Computed values

* monoclinic Ga5AlN6 [Pm]: PET-OMat-S (machine-learned potential) lowest zone-center optical phonon frequency (negative if imaginary) 122.5 cm-1
* tetragonal LuSi2NbO8 [I-4m2]: MACE-MPA-0+D3(BJ) (machine-learned potential) lowest zone-center optical phonon frequency (negative if imaginary) 125.4 cm-1
* LaLu2SbO6 [R32]: SevenNet-0 (machine-learned potential) lowest zone-center optical phonon frequency (negative if imaginary) -111.4 cm-1
* orthorhombic B2AlSb3 [Imm2]: r²SCAN lowest zone-center optical phonon frequency (negative if imaginary) 73.67 cm-1